According to r2SCAN, Ta2Nb2C3 (C2/m) has a free-carrier plasma energy without interband screening of 4.41 eV, a smallest eigenvalue of the unscreened plasma frequency tensor of 3.91 eV, a position of the lowest plasmon resonance of 23.00 eV, a solar absorptance of an opaque sample of 44 %, a daylight transmittance of a 10 nm film of 22 % and a spectral width of the hyperbolic regime of 0.00 eV.
According to r2SCAN, Pt₅Sn (R32, #155) has a free-carrier plasma energy without interband screening of 4.96 eV, a smallest eigenvalue of the unscreened plasma frequency tensor of 4.20 eV, a position of the lowest plasmon resonance of 22.47 eV, a −ε_1/ε_2 at 633 nm of 0.46, a solar absorptance of an opaque sample of 34 % and a daylight transmittance of a 10 nm film of 24 %.